Simulation summary

r2SCAN ΔSCF run on HfZrO4 (space group Pc), La on Zr's site next to N on O's site, polar orthorhombic phase, Hf and Zr in alternate (001) planes, charge +2, on the O site with 2 Hf at 2.04 to 2.13 Å and 1 Zr at 2.17 Å, atom: O with 1 N at 1.48 Å, 2 Hf at 2.11 to 2.78 Å and 1 Zr at 2.35 Å, 1.5 Å from the defect (remark: such values missed their lab check) finished: ΔE_B(O 1s) relative to the same site in the perfect lattice = 2.66 eV, O 1s binding energy minus its site-averaged value in the defect-free lattice = 2.44 eV, initial-state contribution to the O 1s core-level shift relative to the same site in the perfect crystal = 2.65 eV, core-hole screening component of the oxygen 1s XPS chemical shift vs. the same crystallographic site in the defect-free crystal = 0.01 eV
HSE06 ΔSCF run on bilayer of a-HfO2 on top of a-In2O3, O atom (bonded to 3 In at 2.04 to 2.11 Å; 2.9 Å from the defect's centre; 3.2 Å into the amorphous In2O3 from the interface) at an In vacancy with added 3 H (charge 0; 3.4 Å into the amorphous In2O3 from the interface) in a stack (remark: atoms' shifts narrowly missed their lab check; one small model of the interface; includes a wider rearrangement of the stack) finished: O 1s CLS vs. the same atom with the defect absent = -0.15 eV
HSE06 ΔSCF on r2SCAN geometries run on C-type scandium(III) oxide, zirconium on the scandium site adjacent to fluorine on the oxygen site (ZrSc–FO), charge 0, on the Sc site with 6 O at 2.08 to 2.16 Å, atom: O with 3 Sc at 2.13 to 2.17 Å, 1 Zr at 2.15 Å and 1 F at 2.76 Å, 2.2 Å from the defect (remark: such values missed their lab check) finished: O 1s XPS chemical shift relative to the defect-free host = 0.33 eV
r2SCAN ΔSCF on HSE06 geometries run on GaN/SiO2 heterostructure formed on the polar surfaces of GaN, O atom (bonded to 2 Si at 1.57 to 1.68 Å with an angle of 132°; 2.9 Å from the defect's centre; 3.2 Å into the amorphous SiO2 from the interface at the Ga face (0001) of GaN) at an O vacancy (charge +2; 0.7 Å into the amorphous SiO2 from the interface at the Ga face (0001) of GaN) in a stack (remark: atoms' shifts narrowly missed their lab check; one small model of the interface) finished: O 1s CLS vs. the same atom with the defect absent = 2.12 eV